formula, space group, system, method, remark, result, experiment
monoclinic KMgBr3, "Pm, no. 6", -, r2SCAN meta-GGA, -, energy of formation -1.77 eV per atom, -
tetragonal BaWO4, -, gap: HSE06, "the Bethe-Salpeter equation (on r2SCAN's bands, from HSE06's gap)", -, photon energy of the first bright exciton (counted from HSE06's gap) 4.55 eV, -
triclinic Ni5V2O8F4, "P-1, no. 2", -, r2SCAN+rVV10, -, largest atomic moment 1.65 μB; magnetisation 0.00 T; lead of parallel spins over the best other order -5 meV per magnetic atom, -
LaCeTeF4, R3m, -, r2SCAN+U, -, density 6.40 g/cm³; energy above competing phases -6 meV/atom, -
tetragonal BeV2O6, "I4/mmm, no. 139", temperature: 800, "PET-OMAD corrected by PBEsol, by classical dynamics at 300 K", -, linear thermal expansion at 300 K in dynamics under a potential corrected by DFT -13.1 10⁻⁶/K, -
Na2AuAs, Cmcm, -, r2SCAN meta-GGA, -, energy of formation -0.60 eV per atom, -
hexagonal Ba3PtI4, "P6_3/m, no. 176", -, r2SCAN+rVV10, the crystal is unstable, energy to give off solid I 2.26 eV per I atom, -
orthorhombic Cs2LiMnO4, "Cmc2_1, no. 36", -, r2SCAN meta-GGA, -, density 4.39 g/cm³; energy above competing phases -20 meV/atom; cohesive energy 4.16 eV/atom, -
hexagonal PrPt6B2, "P6/mmm, no. 191", -, r2SCAN meta-GGA, 4f moments left out, net moment 0.00 μB per atom, -
hexagonal BaSn2As2, "P6_3/mmc, no. 194", non-spin-polarized, r2SCAN meta-GGA, -, energy of formation -0.62 eV per atom, -
orthorhombic YTi2Ge, "Cmcm, no. 63", -, DFT (PBE), -, energy of formation -0.55 eV per atom, -
Li3Sc3Pd2Sn3, P3m1, -, r2SCAN meta-GGA, -, ratio of the density of states at the Fermi level to its mean on the emptier side 0.24; mean density of states on the emptier side 0.38 per eV per atom, -
hexagonal CrRuCl6, "P-62m, no. 189", -, r2SCAN+U, -, computed least direct gap 0.70 eV, -
hexagonal HfCuGa, "P-6m2, no. 187", -, DFT (PBE), -, energy of formation -0.39 eV per atom, -
trigonal Mg(BH4)2, "P-3m1, no. 164", -, vdW-DF-cx, -, density 0.85 g/cm³; energy above competing phases 106 meV/atom, "Mg(BH4)2 (γ, Ia-3d): density = 0.55 g/cm³"
orthorhombic CsCaMg3P3, "Pmm2, no. 25", -, HSEsol, -, computed least direct gap 2.07 eV; density 2.64 g/cm³; energy above competing phases 175 meV/atom, -